{"formula": "hexagonal ordered Ge0.5Si0.5O2", "sg": "No. 173", "case": "P3 configuration, 100% heteroatomic pairs", "xc": "rigid-ion Morse (force field)", "remark": "doubtful", "energy relative to the P321 order [meV/atom]": -12.70}